Simulation summary

Compound	Symmetry	System	Functional	Remark	Result
alpha-quartz SiO₂	P3₂21	Fᵢ-Ge_Si complex, charge state -1	r²SCAN	such values missed their lab check	Si 2p E_B(defective) − E_B(pristine) in the initial-state picture for an atom 4.0 Å from the defect centre -1.11 eV
beta-Si₃N₄	-	C_Si-C_N complex, q = -1, 3-fold coordinated N site, host N–Si bond lengths 1.73–1.74 Å	r²SCAN	such values missed their lab check; the frozen core may make Si's shifts 10 to 20% too large	initial-state contribution to the Si 2p XPS binding-energy shift from the pristine crystal, averaged over 2 atoms 2.3 Å from the defect centre -0.94 eV; initial-state contribution to the Si 2p XPS binding-energy shift from the pristine crystal, averaged over 2 atoms 3.0 Å from the defect centre -0.11 eV; initial-state ΔE_B(Si 2p), defective minus perfect crystal, for a single atom 3.3 Å from the defect centre (lower signed value of 2 site types there) -1.49 eV; silicon 2p initial-state chemical shift in binding energy, referenced to the perfect lattice and averaged over the 2 atoms in the higher-valued of 2 distinct sets lying 3.3 Å from the centre of the defect -0.33 eV; Si 2p E_B(defective) − E_B(pristine) in the initial-state picture for an atom 3.9 Å from the defect centre -1.51 eV
Si	-	V_Si-Ge_Si complex, charge state 0	r²SCAN	such values missed their lab check; the ground state's spin is unsure; one k-point can split like atoms by about 0.3 eV; the frozen core may make Si's shifts 10 to 20% too large	Si 2p E_B(defective) − E_B(pristine) in the initial-state picture for an atom 5.0 Å from the defect centre -0.14 eV
4H-SiC	-	V_C-F_C complex, 4H polytype, -1 charge state, C site with 4 Si neighbors at 1.89 Å	r²SCAN	such values missed their lab check; the frozen core may make Si's shifts 10 to 20% too large	initial-state ΔE_B(Si 2p), defective minus perfect crystal, for a single atom 3.3 Å from the defect centre (lower signed value of 2 site types there) -0.75 eV; initial-state ΔE_B(Si 2p) w.r.t. perfect crystal (one atom at r = 3.3 Å from defect center, higher-valued of 2 site types at this r) 0.21 eV; Si 2p E_B(defective) − E_B(pristine) in the initial-state picture for an atom 3.5 Å from the defect centre -0.19 eV; Si 2p E_B(defective) − E_B(pristine) in the initial-state picture for an atom 3.7 Å from the defect centre -0.59 eV